Computed values

Task: estimate the DFT-r2SCAN result for Mg2InRuO6 (#146).
Answer: formation energy per atom -2.0 eV/atom

Q: What does r²SCAN+rVV10 give for Pd2SnRuTe6 (#10)?
A: The formation energy per atom is -0.4 eV/atom.

Task: estimate the DFT-r2SCAN result for Zr2TaW3C3 (#123).
Answer: formation energy per atom -0.5 eV/atom

Q: What does r²SCAN+U+rVV10 give for BiNiO3 (P-1)?
A: The formation energy per atom is -1.2 eV/atom.